Calculated properties

N-terminated (101̄1) surface of epsilon-phase TaN containing one Ag-on-Ta point defect at a depth of 3.3 Å
functional: r2SCAN+rVV10 on rescaled rev-vdW-DF2 geometries
remark: the same calculation in rev-vdW-DF2 missed its lab check on pure metals
reaction energy ΔE for host + Ag(s) → Ag-substituted host + Ta(s): 5.00 eV